Calculated properties

Task: estimate the PBE+D3(BJ) result for a free-standing 2D crystal of monoclinic MoSeS (space group C2/m, No. 12) (N = 2 layers) (remark: doubtful).
Answer: electron band mass 0.74 mₑ